Computed values

Q: What does rev-vdW-DF2 give for an adlayer of IrCp on Ir(100) (1.86 nm² cell) (remark: not checked against measurements)?
A: The adlayer formation energy per adsorbate at 0.5/nm², with bulk Ir, gaseous CH4 and gaseous H2 as reference states is 3.85 eV, the adlayer formation energy per adsorbate at 1.1/nm², with bulk Ir, gaseous CH4 and gaseous H2 as reference states is 3.92 eV, the adlayer formation energy per adsorbate at 1.6/nm², with bulk Ir, gaseous CH4 and gaseous H2 as reference states is 3.97 eV, the adlayer formation energy per adsorbate at 2.1/nm², with bulk Ir, gaseous CH4 and gaseous H2 as reference states is 4.01 eV, the adlayer formation energy per adsorbate at 2.7/nm², with bulk Ir, gaseous CH4 and gaseous H2 as reference states is 4.06 eV and the adlayer formation energy per adsorbate at 3.2/nm², with bulk Ir, gaseous CH4 and gaseous H2 as reference states is 4.33 eV.

Task: estimate the r2SCAN+rVV10 result for the band of the Si-O stretch of OH bonded to Si (mixed with the bend of OH bonded to Si; motion of the slab's own bonds; the lower in wavenumber of 2 such; one mode per cell) at the reacting site after the step O-SiMe3* + AlMe3 → O-AlMe2* + SiMe4 (earlier: SiMe3(NMe2) binds at O-H and loses NMe2 as HNMe2) on SiO2(101) (α-cristobalite, 4.9 single silanols/nm²) (1.6 nm² cell) (remark: the product may have lower forms).
Answer: ⟨d⟩ of the stretching bonds 1.639 angstrom, bond-parallel Cartesian force constant k_∥ between the two bonded atoms 24.8 eV/Å² and relative contribution of the named vibration to the band 44 %

Q: What does r2SCAN meta-GGA give for zinc blende ZnO doped with Sc on 12.5% of cation sites, charge-compensated by cation vacancies on 6.25% of cation sites (stress-free, one quasi-random Zn39Sc6O48 cell)?
A: The a-axis lattice constant is 4.548 angstrom.

Q: What does HSE06 hybrid DFT give for a substitutional scandium impurity at the hafnium site neighboring a substitutional nitrogen impurity at the oxygen site (ScHf–NO) in HfO2 (Pca21) (charge +1, spin 1/2, on the O site with 3 Hf at a mean 2.10 Å, about C1 symmetry, nucleus: O with 4 Hf at 2.12 to 2.29 Å, 2.5 Å from the atom with the most spin) (remark: the electron may be partly the host's own)?
A: The isotropic ¹⁷O hyperfine constant A_iso is -6.69 MHz, the ¹⁷O anisotropic HFCC A_aniso (A∥ = A_iso + 2A_aniso) is -2.94 MHz, the ¹⁷O nuclear quadrupole coupling e²Qq/h is -1.49 MHz, the η_Q is 0.71, the spin density integrated over the atom's Voronoi cell is 0.015 electrons and the atomic s spin population ρ_s (PAW sphere) is 0.001 electrons.

Q: What does HSE06 on r2SCAN geometries give for C2/m β-Ga2O3 with 8.33% Mn-for-Ga substitution (3.2×10²¹ dopants per cm³) (periodic array of neutral dopants, site beside 6 O, at the undoped r2SCAN lattice, site symmetry m, no spin-orbit coupling) (remark: not checked against measurements; another form is close in energy, and other methods may prefer it)?
A: The theoretical centroid of the lowest majority-spin Mn-d-derived gap state relative to E_VBM is 1.22 eV, the theoretical bottom of the lowest majority-spin Mn d level in the gap (above the valence band edge) is 1.10 eV, the theoretical E_top of the lowest majority-spin Mn d gap level, E − E_VBM is 1.44 eV, the filling of the lowest spin-majority Mn d state in the bandgap is 100 % and the share on Mn of the lowest majority-spin Mn d level in the gap is 46 %.

Q: What does r2SCAN meta-GGA give for a Ga atom (bonded to 4 O; 3.68 Å from the defect) at interstitial H (charge -1; as H on metal; nearest metals Ga at 1.6 Å, Ga at 1.8 Å, Ga at 2.8 Å, Ga at 2.8 Å and Ga at 3.0 Å) in Ga2O3 (amorphous) (remark: such values missed their lab check; a learned potential made the glass; usually not the lowest form at this charge; includes a lasting rearrangement of the glass; the sign means little, as η is near 1)?
A: The gallium-71 quadrupolar coupling C_Q is 22.6 MHz and the asymmetry parameter η of the electric field gradient tensor is 0.90.

Task: estimate the HISS result for an O vacancy near the interface of a-Al2O3 on In2O3(001) in the bixbyite (Ia-3) structure (1.1 Å into the amorphous Al2O3 from interface 2, at a site bonded to 3 Al + 1 In) (remark: one site in one model; shallow levels aren't counted; a nearby site is lower; a lower state of another sort isn't counted; a lower structure may be missing).
Answer: equilibrium charge state at any Fermi energy within the band gap of bixbyite-phase In2O3 2 e

Q: What does LC-ωPBE-D3(BJ)/SMD//B3LYP-D4 give for the aqueous cleavage of the Si-O bond of SiH(CH3)2-OSiH3 (a cluster model of a silylated oxide or low-k film) by water (3 further explicit waters, in pure water, direct path with no adduct) (remark: this method missed its lab check)?
A: The Δ‡G at 25 °C (greatest increase from the reactants or any preceding local minimum) is 118.5 kJ/mol and the log10 k (Eyring, per bond, k in s⁻¹, 25 °C, pure water) is -8.0.

Q: What does DD-PBE0 on HSE06 geometries give for a carbon interstitial neighboring a substitutional scandium impurity at the silicon site (C(i)–Sc(Si)) in 4H-SiC (4H polytype, charge 0, spin 1/2, on the quasi-cubic site of Si, about Cs symmetry, nucleus: Sc with 6 C at 2.09 to 2.61 Å, part of the defect, 2.34 Å from the atom with the most spin) (remark: not checked against measurements)?
A: The ⁴⁵Sc quadrupolar coupling constant C_Q is -31.1 MHz.

Task: estimate the r2SCAN molecular dynamics result for the recoil ejection of H from the surface of H-terminated Si0.5Ge0.5(100)-(2×1) (one H per dimer atom) after addition of 3.3 HF per nm² (kick along the outward normal to the H atom, which has 1 H-Ge bond to the surface and lies 1.79 Å below the highest atom, 1.22 nm² cell at 0 K, one trajectory after a recoil of 3.356 eV).
Answer: upward displacement of the H atom at 2.25 fs 0.53 angstrom, upward displacement of the H atom at 5.28 fs 1.05 angstrom, upward displacement of the H atom at 9.82 fs 1.56 angstrom, upward displacement of the H atom at 16.24 fs 2.04 angstrom and upward displacement of the H atom at 24.46 fs 2.51 angstrom

Task: estimate the r2SCAN meta-GGA result for a Ga atom (bonded to 5 O; 2.92 Å from the defect) at interstitial H (charge -1; as H on metal; nearest metals Ga at 1.6 Å, Ga at 2.3 Å, Ga at 2.4 Å, Ga at 2.9 Å and In at 3.2 Å) in In-Ga-O in the amorphous phase (In:Ga at. ratio 1:5) (remark: such values missed their lab check; a learned potential made the glass; usually not the lowest form at this charge).
Answer: gallium-71 quadrupolar coupling C_Q 15.9 MHz and asymmetry parameter η of the electric field gradient tensor 0.47

Q: What does HSE06 hybrid DFT give for C on N's site next to Ca on Al's site in wurtzite AlN (P63mc) (charge +1, spin 1/2, about Cs symmetry, nucleus: N with 3 Al at 1.90 to 1.94 Å and 1 Ca at 2.23 Å, with the most spin) (remark: this charge is never the stable one)?
A: The isotropic hyperfine parameter A_iso of ¹⁴N is 22.4 MHz, the axial part b of the ¹⁴N hyperfine interaction (A∥ = a_iso + 2b) is 35.1 MHz, the e²Qq/h (¹⁴N) is 5.11 MHz, the η_Q is 0.00, the spin density integrated over the atom's Voronoi cell is 0.742 electrons and the atomic s spin population ρ_s (PAW sphere) is 0.017 electrons.

Q: What does HSE06 hybrid DFT give for an O vacancy near the interface of SiO2 on the polar faces of Al0.25Ga0.75N (1.1 Å into the amorphous SiO2 from interface 2, the N face, (000-1), of Al0.25Ga0.75N against SiO2, total charge 0, reaction: Si-Si + H2O → Si-OH + H-Si) (remark: one path at one site in one model; the bonds that change differ from those named; an end point may not be fully relaxed; the path dips below its end; the reactants have a lower arrangement; not checked against measurements)?
A: The E_FS − E_IS is 0.26 eV.

Task: estimate the HSE06 hybrid DFT result for a substitutional zirconium impurity at the yttrium site neighboring a substitutional calcium impurity at the yttrium site (ZrY–CaY) in cubic Y2O3 (Ia-3) (charge +1, spin 1/2, on the Y site with 6 O at a mean 2.28 Å and the Y site with 6 O at a mean 2.28 Å, about C1 symmetry, nucleus: Y with 6 O at 2.17 to 2.54 Å, 2.54 Å from the atom with the most spin).
Answer: spin density integrated over the atom's Voronoi cell -0.002 electrons, atomic s spin population ρ_s (PAW sphere) -0.002 electrons, l = 1 component of the spin population in the atom's PAW sphere 0.004 electrons, atomic d spin population ρ_d (PAW sphere) -0.005 electrons and N_f↑ − N_f↓ in the atom's PAW sphere 0.004 electrons

Q: What does r2SCAN+rVV10 give for the band of the C-H stretch of CH bonded to two C and Hf (5 modes per cell) at the reacting site after the step HfCp(NMe2)3 → Hf(C5H5)(NMe2)2* + NMe2* on bare Si(100), with buckled dimers (p(2×2)) (1.2 nm² cell) (remark: the product may have lower forms)?
A: The minimum harmonic wavenumber among the band's modes is 3148 cm^-1 and the highest harmonic frequency in the band is 3225 cm^-1.

Task: estimate the r2SCAN ΔSCF result for an In atom (neighbours O at 2.01, 2.05, 2.07, 2.25 and 2.44 Å; nearest metal In at 3.06 Å; 2.28 Å from the defect) at an O vacancy (charge +2; the missing O was bonded to 3 In and 1 Ga; nearest metals In at 2.3 Å, In at 2.4 Å, Ga at 2.4 Å, In at 2.5 Å and Ga at 3.7 Å) in amorphous In-Ga-Zn-O (In:Ga:Zn = 3:2:1) (remark: not checked against measurements; a learned potential made the glass; without the cell's charged background, about 0.2 eV higher per unit of positive charge).
Answer: In 3d chemical shift in binding energy, referenced to the average of all In sites in the defect-free film 0.51 eV

Q: What does BEEF-vdW on rev-vdW-DF2 geometries give for an ordered monolayer of the thiol C6H6S (R-SH → RS* + ½ H2, R = phenyl) on bare WC(0001), ending in W (4.55 molecules per nm², 2 per cell) (remark: this kind of calculation missed its lab check; such changes were mostly too negative)?
A: The work-function modification Δϕ due to the coating is -2.09 eV.

Task: estimate the r2SCAN-D4//rev-vdW-DF2 result for solid Cr(C5H4Me)2 (molecular crystal, space group P21/c, 4 formula units per primitive cell) (remark: the same calculation in rev-vdW-DF2 missed its lab check on differences between like compounds).
Answer: ΔH_sub(298 K) 80.2 kJ/mol

Q: What does r2SCAN meta-GGA give for an O atom (bonded to 3 In and 1 Ga; 3.76 Å from the defect) at an O vacancy (charge 0; the missing O was bonded to 4 In; nearest metals In at 1.4 Å, In at 2.1 Å, In at 2.2 Å, In at 2.5 Å and In at 3.8 Å) in amorphous In-Ga-Zn-O (In:Ga:Zn = 10:1:1) (remark: such values missed their lab check; a learned potential made the glass; it may ionize in a larger cell)?
A: The ¹⁷O quadrupolar coupling constant C_Q is -2.20 MHz and the asymmetry parameter η of the electric field gradient tensor is 0.55.

Q: What does rev-vdW-DF2 give for RhCl3 adsorbed on the Si-terminated (011) surface of MnP-type RhSi (axes b < a < c) with 8.2 I per nm² adsorbed beforehand (1.58 nm² cell) (remark: this method missed its lab check on clean surfaces; the layer rearranges into a higher form than its reference, and a lower one may exist; an adsorbed state may be short-lived; it may split as it lands)?
A: The adsorption energy relative to that on the clean surface (positive = destabilized) is 2.01 eV.

Task: estimate the CCSD(T)//ωB97X-D3(BJ) result for the gas-phase ion-pair formation e⁻ + FeCp(OH) → FeCp⁺ + OH⁻ + e⁻ (remark: not checked against measurements).
Answer: thermodynamic threshold (T = 0 K) 9.52 eV

Q: What does rev-vdW-DF2 give for Al(N(CH3)2)3 adsorbed on Al-terminated RuAl(100) precovered with 1.9 (EtCp) per nm² (1.61 nm² cell) (remark: the layer rearranges into a higher form than its reference, and a lower one may exist; the layer has a lower arrangement that the search missed; the search may have missed a lower arrangement of the layer)?
A: The nearest surface Ru distance from adsorbate Al is 2.68 angstrom, the shortest aluminum-aluminum bond from adsorbate to surface is 2.71 angstrom, the nearest surface Al distance from adsorbate N is 2.00 angstrom, the longest aluminum-nitrogen bond length in the adsorbate is 2.00 angstrom and the longest carbon-nitrogen bond length in the adsorbate is 1.47 angstrom.

Q: What does DD-PBE0 on HSE06 geometries give for an oxygen-site vacancy neighboring a substitutional lanthanum impurity at the aluminum site (VO–LaAl) in α-Al2O3 (charge +1, spin 1/2, about C1 symmetry, nucleus: Al with 5 O at 1.81 to 1.96 Å, with the most spin)?
A: The aluminum-27 nuclear quadrupole coupling eQV_zz/h is 2.82 MHz and the spin density integrated over the atom's Voronoi cell is 0.261 electrons.

Task: estimate the r2SCAN ΔSCF on r2SCAN+rVV10 geometries result for an O atom (bonded to C) of intact adsorbed CO on clean GaAs(110) slab (coverage 0.74 per nm²) (remark: its lab check passed, but had no case like this; less sure, as electrons probably drifted into a level that the hole pulls down).
Answer: O 1s BE (vs. E_vac of the adsorbate-free surface, one-point calibration to experiment) 539.28 eV

Task: estimate the rev-vdW-DF2//r2SCAN+rVV10 result for a rearranged configuration of a-Ta2O5 with surface OH after HCl adsorption at 1.6 molecules/nm² (1.27 nm² cell) (remark: one patch of a glass that a learned potential made; the starting surface has a lower form).
Answer: shift of the vacuum level from the unmodified surface, relative to the potential deep in the slab 0.75 eV

Q: What does r2SCAN meta-GGA give for an O atom (bonded to 1 In, 1 Ga and 2 Zn; 2.85 Å from the defect) at an O vacancy holding one H (charge +1; as H on metal; the missing O was bonded to 3 In and 1 Zn; nearest metals In at 2.0 Å, Zn at 2.0 Å, In at 2.3 Å, In at 2.4 Å and Ga at 3.2 Å) in amorphous In-Ga-Zn oxide (In:Ga:Zn = 2:1:1) (remark: not checked against measurements; a learned potential made the glass; without the cell's charged background, about 0.2 eV higher per unit of positive charge; with the core hole its sign may differ)?
A: The initial-state ΔBE(O 1s) vs. the O mean in the defect-free film is 0.31 eV and the change in the atom's initial-state O 1s binding energy on introducing the defect is 0.27 eV.

Task: estimate the LAK on r2SCAN geometries result for AlN (P63mc) with O on 2.78% of the N sites (1.3×10²¹ cm⁻³) (periodic array of neutral dopants, at the undoped r2SCAN lattice, no spin-orbit coupling) (remark: the same calculation in HSE06 missed its lab check).
Answer: optical band gap widening of the undoped host with the same number of electrons in the rigid-band model 0.952 eV, optical mass m_opt of the unperturbed host bands filled to the same electron concentration 0.501 mₑ and unscreened plasma energy of the undoped host in the rigid-band approximation at the same electron concentration 1.92 eV

Task: estimate the rev-vdW-DF2 result for the reaction Ti(CH3)Cl3* → TiCl3* + CH3* on Al-terminated γ-TiAl(110) precovered with 8.8 H per nm² (1.37 nm² cell) (remark: this method missed its lab check on clean surfaces' barriers).
Answer: intrinsic activation energy of the surface step, from the adsorbed reactant 0.84 eV, transition-state energy relative to the gas-phase reactant -1.58 eV and TS energy shift, covered minus clean surface, gas-referenced 0.08 eV

Task: estimate the r2SCAN meta-GGA result for an O atom (bonded to 3 In; 3.06 Å from the defect) at an O vacancy (charge 0; the missing O was bonded to 4 In; nearest metals In at 1.9 Å, In at 2.1 Å, In at 2.3 Å, In at 2.8 Å and In at 3.9 Å) in amorphous In2O3 (remark: such values missed their lab check; a learned potential made the glass; the structure isn't a minimum in HSE06; it may ionize in a larger cell).
Answer: ¹⁷O quadrupolar coupling constant C_Q 3.98 MHz and asymmetry parameter η of the electric field gradient tensor 0.48

Task: estimate the PBE0-D4//rev-vdW-DF2 result for gaseous Nb2(OiPr)8(OMe)2 in the saturated vapor over solid Nb2(OiPr)8(OMe)2 (molecular crystal, space group P-1, 1 formula unit per primitive cell, hypothetical packing copied from the Ta analogue) (remark: the same calculation in rev-vdW-DF2 missed its lab check on differences between like compounds; melting and decomposition are ignored; this method overstates metal-organics' vapor pressures, on average over tenfold; a very soft mode may overstate the entropy and pressure).
Answer: mole fraction x at the 1 Torr vapor-pressure temperature 0.092

Q: What does RPBE//r2SCAN+rVV10 give for the reaction Sn* + 4 F* + TMEDA(g) → Sn vacancy + SnF4(TMEDA)(g) (TMEDA = tetramethylethylenediamine) at a top Sn atom (originally bonded to 5 O and 1 F) on fluorine-terminated rutile SnO2(110) at 9.3 F nm⁻² (1.29 nm² cell) (remark: not checked against measurements; sensitive to the slab's thickness)?
A: The total reaction energy per atom removed is 1.22 eV.

Q: What does HSE06 on r2SCAN geometries give for a Zn atom (with a share of the trapped electrons; neighbours O at 1.92, 1.98 and 2.10 Å; nearest metal Zn at 2.39 Å; 1.83 Å from the defect) at an O vacancy (charge 0; the missing O was bonded to 1 In and 3 Zn; nearest metals Zn at 1.7 Å, Zn at 1.8 Å, In at 2.2 Å, Zn at 2.7 Å and In at 3.0 Å) in In-Zn-O in the amorphous phase (In:Zn at. ratio 1:2) (remark: such values missed their lab check; a learned potential made the glass; it may ionize in a larger cell; includes a lasting rearrangement of the glass)?
A: The C_Q (e²qQ/h) of ⁶⁷Zn is 21.5 MHz and the asymmetry parameter η of the electric field gradient tensor is 0.61.